According to SCAN, YScAl4 (space group Pmma) has a D(E) averaged from about 0.4 eV below to about 0.4 eV above E_F of 0.518 states/eV per atom.
According to GGA-PBEsol, Pt5NiAl6 (space group Cmmm) has a D(E) averaged from about 0.4 eV below to about 0.4 eV above E_F of 0.359 states/eV per atom.